Computed values

At the HSE06 level, a neutral O interstitial in VTiTaC3 in P3m1 (24-atom cell, from the pure elements) (remark: doubtful: it includes the strain energy of another functional's geometry) shows a formation enthalpy of 2.79 eV.

At the r2SCAN level, Hf3 Pd4 Si4 W1 in Pm shows a N(E) within ~0.4 eV of E_F of 0.439 states/eV per atom and an alloy formation enthalpy from the Pnma parent compounds WPdSi and HfPdSi of 4.994 meV/atom.

At the SevenNet-l3i5 (machine-learned potential) level, Ru3Rh3Co2 in R-3m shows an enthalpy of formation of 0.10 eV atom⁻¹.

According to LDA, a neutral S vacancy defect (VS) in a sheet of C1 Nb2 S1 Se1 (35 atoms per supercell, pure elements as reference) (remark: doubtful: it includes the strain energy of another functional's geometry) has a formation enthalpy of 2.43 eV.

At the PET-OMat-S (machine-learned potential) level, Zn substituting for W in WAl5 in P6322 (1 in 8) shows a ΔE_sub of 2.01 eV.

According to BEEF-vdW, a Ra substitutional on Ba (RaBa) in Ba2 Nb5 O9 in P4/mmm (1/4 substitution) has a N(E) within ~0.4 eV of E_F of 0.201 states/eV per atom.

According to r2SCAN, In3Au2SbP4 in Cm has a N(E) within ~0.4 eV of E_F of 0.433 states/eV per atom.

At the HSE06 level, Al2 N1 P1 in P1 shows a length of lattice vector a of 3.455 angstrom, a cell length b of 5.957 angstrom, a c of 6.047 angstrom, a density of 2.809 g cm⁻³, a mean NN distance of 2.016 angstrom and an average distance between each Al atom and its closest neighbour of 1.934 angstrom.